First-principles data

A surface Zn atom (bonded to 3 O, and to O of the adsorbate; 1.4 Å below the adsorbate-free surface's top heavy atom) beside the adsorbed product of the step OH* + MeOH → OMe* + H2O on hydroxylated wurtzite ZnO(0001) (5.6 bridging OH/nm²) (coverage 0.92 × 10¹⁴ cm⁻²) was studied in HSE06 ΔSCF on r2SCAN+rVV10 geometries (remark: the slab has an unscreened polarization field; the slab's own field lowers the top's lines by roughly 0.2 eV against the substrate's; the product may have lower forms), where its Zn 2p3/2 BE shift from the substrate signal equals 0.34 eV.
Within r2SCAN ΔSCF on r2SCAN+rVV10 geometries, a Zn atom (in C2H5Zn; bonded to C, and to 2 O of the surface) of the adsorbed product of the step O-H* + ZnEt2 → O-ZnEt* + C2H6 on OH/H-terminated Ge(100)-(2×1) (one of each per dimer, all OH on the same side of the dimer row) (coverage 0.78 × 10¹⁴ cm⁻²) (remark: not checked against measurements; the product may have lower forms) is found to have a Zn 2p3/2 CLS relative to Zn with 2 C neighbors in gaseous Zn(C2H5)2 of -1.79 eV, an initial-state part of the Zn 2p3/2 shift (relative to Zn bonded to 2 C in gaseous ZnEt2) of -0.40 eV and a final-state (screening) part of the Zn 2p3/2 shift (relative to Zn bonded to 2 C in gaseous ZnEt2) of -1.39 eV.